[r2SCAN+rVV10] α-cristobalite SiO2(101) with 4.9 Cl per nm², etch step (*O)3SiCl + HCl(g) + H2O(g) → (*O)2SiCl2 + *OH + H2O(g) (HCl breaking the Si-O back bond, with H2O as the proton's relay), 1.63 nm² cell (remark: charges from the smooth valence density): Bader charge of the reacting Si atom at the transition state = 3.08 e, Bader charge of the reacting Cl atom at the transition state = -0.73 e